MgLuScIn intermetallic (F-43m, No. 216) by HSE06 hybrid DFT → lowest optical phonon at the zone centre (negative if imaginary) 123.5 cm⁻¹
LiCo2Si (Fm-3m), on the lattice of LiRh2Si by MACE-MPA-0 (machine-learned potential) → lowest optical phonon at the zone centre (negative if imaginary) 147.5 cm⁻¹
calcium zinc fluoride CaZnF5 (C2/c, No. 15) by r2SCAN meta-GGA → lowest optical phonon at the zone centre (negative if imaginary) 27.53 cm⁻¹
TaNbW4Mo2 (P-4m2) by DFT (PBEsol) → lowest optical phonon at the zone centre (negative if imaginary) 126.3 cm⁻¹, resistivity from phonons at 300 K (in the basal plane) 5.471 μΩ cm, resistivity from phonons at 300 K (along c) 5.328 μΩ cm, electron-phonon coupling constant λ 0.240, electrons' mean free path at 300 K 17.55 nm
Ta2Si (ditantalum silicide) (I4/mcm, No. 140), uniaxially strained by -1.2% along [100] by DFT (PBEsol) → lowest optical phonon at the zone centre (negative if imaginary) 107.1 cm⁻¹
magnesium thallium telluride MgTl2Te4 (R-3m, No. 166) by r²SCAN+D3(BJ) → lowest optical phonon at the zone centre (negative if imaginary) 17.03 cm⁻¹
Nb3W2Mo intermetallic (P2/m, No. 10), uniaxially strained by +0.75% along [001] by r2SCAN meta-GGA → lowest optical phonon at the zone centre (negative if imaginary) 104.8 cm⁻¹
CaTaIr2Al intermetallic (I-4m2, No. 119) by PET-OMat-S (machine-learned potential) → lowest optical phonon at the zone centre (negative if imaginary) 115.8 cm⁻¹
lanthanum zinc silicide LaZnSi (P4/nmm, No. 129) by DFT (PBEsol) → lowest optical phonon at the zone centre (negative if imaginary) 64.99 cm⁻¹
Mg2HfZn3 intermetallic (P4/mmm, No. 123) by DFT (PBEsol) → lowest optical phonon at the zone centre (negative if imaginary) 86.79 cm⁻¹
iron copper boride FeCuB2 (Imm2, No. 44) by MACE-MPA-0 (machine-learned potential) → lowest optical phonon at the zone centre (negative if imaginary) 132.8 cm⁻¹
Co3Ni (Pm-3m) by PET-OMat-S (machine-learned potential) → lowest optical phonon at the zone centre (negative if imaginary) 175.3 cm⁻¹